DFT results

| Crystal | Space group | Theory | Mean electron mass [electron masses] |
|---|---|---|---|
| MnPbSr2O6 | P2_1/c | r²SCAN+U | 0.78 |
| KS2O3 | Cc | DFT-r2SCAN | 10.00 |
| C6H9N3O5S | Cc | r²SCAN+rVV10 | 12.00 |
| Sn2MgSrSe4 | P2/m | r²SCAN+rVV10 | 0.27 |
| AlInBeS4 | I-4 | DFT-r2SCAN | 0.31 |
| C9H11NO3S | P-1 | r²SCAN+rVV10 | 9.70 |
| Cu2AsPO7 | Cm | DFT-r2SCAN | 6.00 |
| Ga2Mg2SrN4 | Cm | DFT-r2SCAN | 0.23 |